Simulation summary

| formula | symmetry | method | remark | result | experiment |
|---|---|---|---|---|---|
| CdI2-type ZrTe2 | - | r2SCAN+D3(BJ) | - | lattice constant a 3.986 Å; lattice constant c 6.708 Å; density 6.233 g/cm³; mean distance to the nearest neighbour 2.902 Å; shortest distance from Zr to its first shell of neighbours 2.902 Å; longest distance from Zr to its first shell of neighbours 2.902 Å | a = 3.95, c = 6.63 Å (octahedral coordination), density 6.38 g/cm³ |
| NiAl3 | Cmcm | PBEsol | - | density of states within about 0.2 eV of the Fermi level 0.279 states/eV per atom | - |
| Ru2W2CN | I-4m2 | PBEsol | - | resistivity times mean free path, ρλ (along c) 13.47 10⁻¹⁶ Ω m² | - |
| Ti2MoSi6 | C222 | PET-OMAD-S (machine-learned potential) | - | bulk modulus 156 GPa | - |
| TaFeIrAl | F-43m | HSE06 | - | density of states within about 0.2 eV of the Fermi level 0.223 states/eV per atom; spin polarisation near the Fermi level 91.26 %; largest spin moment on one atom 1.651 μB | - |
| RbLiCdO2 | P3m1 | MACE-MPA-0 (machine-learned potential) | - | lowest optical phonon at the zone centre (negative if imaginary) 66.26 cm⁻¹ | - |
| Li3TaSe2Te2 | Cmm2 | PBEsol | - | transverse speed of sound in a polycrystal 1.070 km/s; elastic Debye temperature 111.8 K | - |
| Ga3Al2As4Sb | R3m | r2SCAN | without LO-TO splitting | highest zone-center phonon frequency 383 cm⁻¹ | - |